r²SCAN predicts that Ti<sub>2</sub>Ba<sub>3</sub>O<sub>7</sub> [I4/mmm, tetragonal] has a magnetic moment per atom of 0.00 μ_B/atom.
r²SCAN predicts that Ni<sub>2</sub>Mg [P6<sub>3</sub>/mmc, hexagonal] (remark: the magnetic order is undecided) has a magnetic moment per atom of 0.24 μ_B/atom.
r2SCAN+rVV10 predicts that CsInBi [P4/nmm] has a magnetic moment per atom of 0.00 μ_B/atom.
GGA-PBEsol gives Ta2RuAu [P4/nmm] a magnetic moment per atom of 0.00 μ_B/atom.
r²SCAN predicts that GaW [P4/nmm, tetragonal] has a magnetic moment per atom of 0.00 μ_B/atom.
rev-vdW-DF2 gives SbTe2 [P-3m1] a magnetic moment per atom of 0.00 μ_B/atom.
r²SCAN predicts that BaPtO3 [Pm-3m] has a magnetic moment per atom of 0.00 μ_B/atom.
r2SCAN+rVV10 gives HgCdF4 [P4/mmm] a magnetic moment per atom of 0.00 μ_B/atom.
r²SCAN gives Ta<sub>3</sub>ZrC<sub>3</sub>As<sub>2</sub> [P2/m, monoclinic] a magnetic moment per atom of 0.00 μ_B/atom.
r2SCAN+rVV10 predicts that CdI2-type PtO<sub>2</sub> has a magnetic moment per atom of 0.00 μ_B/atom.
r2SCAN+rVV10 gives SnS [R3] a magnetic moment per atom of 0.00 μ_B/atom.
HSE06+D3 gives Al<sub>2</sub>MgSe<sub>4</sub> [R-3m, rhombohedral] a magnetic moment per atom of 0.00 μ_B/atom.
HSE06 predicts that TcMg<sub>4</sub>N<sub>5</sub> [I-4, tetragonal] has a magnetic moment per atom of 0.00 μ_B/atom.
r²SCAN predicts that TiMgO<sub>3</sub> [Ibca, orthorhombic] has a magnetic moment per atom of 0.00 μ_B/atom.
r2SCAN+rVV10 predicts that Mg2SnGeP4 [Pc] has a magnetic moment per atom of 0.00 μ_B/atom.
r²SCAN gives NbTi<sub>4</sub>ZrRbSi<sub>10</sub>As<sub>2</sub> [Imm2, orthorhombic] a magnetic moment per atom of 0.00 μ_B/atom.